interstitial N in a stack of monoclinic HfO2(001) between TaN(001) electrodes, 2.2 Å from the electrode's outer plane at interface 1, 7.5×10¹³ per cm² by DFT-PBEsol (remark: one site in one model; includes another atom's leaving its site; includes a wider rearrangement of the stack; another form of the defect shifts it differently; only its sign was checked against measurements) → shift of the electron barrier (positive if the effective work function rises) 0.02 eV
GaP (F-43m), slip by 1/6[11-2] on (111), in the glide set, with 2×10²⁰ free holes per cm³ by DFT-r2SCAN → slip vector length 2.226 Å